First-principles data

Ba2Ag4Sn3Pb (space group P-4m2) was studied in DFT-HSE06, where its DOS within ~0.2 eV of E<sub>F</sub> equals 0.370 states/eV per atom.
Within DFT (LDA), HfTaAl (space group P6<sub>3</sub>/mmc) (in the HfZrAl lattice) (remark: doubtful) is found to have a DOS within ~0.2 eV of E<sub>F</sub> of 0.462 states/eV per atom.
Within DFT-HSE06, CaCoGe (space group C2/m) (at 6 GPa) is found to have a DOS within ~0.2 eV of E<sub>F</sub> of 0.066 states/eV per atom, a shear modulus (VRH average) of 43.91 GPa, a Young's modulus E in the Hill approximation of 109.7 GPa, a relative enthalpy ΔH vs. the P4/nmm polymorph of 122.9 meV/atom, a Poisson's ratio (Voigt–Reuss–Hill average) of 0.248 and a longitudinal sound velocity v<sub>l</sub> (polycrystalline) of 4.989 km s⁻¹.
Within optB88-vdW, Ti<sub>3</sub>MnFe<sub>2</sub> (space group P4/mmm) (remark: doubtful) is found to have a DOS within ~0.2 eV of E<sub>F</sub> of 0.631 states/eV per atom and a maximum local spin moment of 0.308 μB.
Fe<sub>4</sub>Cd<sub>3</sub>Ge (space group P4/mmm) was studied in TM, where its DOS within ~0.2 eV of E<sub>F</sub> equals 0.855 states/eV per atom, its spin polarisation in the vicinity of the Fermi level equals -48.13 % and its maximum local spin moment equals 2.657 μB.
Within DFT-PBEsol, CoSn<sub>2</sub> (cobalt distannide) (space group I4/mcm) (ε<sub>biax</sub> = +1.6% in the (100) plane) is found to have a DOS within ~0.2 eV of E<sub>F</sub> of 0.525 states/eV per atom, an E(ε) − E(0) of 6.853 meV/atom and a half-trace of the in-plane stress tensor (compression negative) of 3.690 GPa.
ZrNi<sub>2</sub>Si<sub>2</sub> (space group I4/mmm) was studied in DFT-r2SCAN, where its DOS within ~0.2 eV of E<sub>F</sub> equals 0.546 states/eV per atom.
Within DFT-r2SCAN, AgCuAl4 (space group C2/m) is found to have a DOS within ~0.2 eV of E<sub>F</sub> of 0.331 states/eV per atom.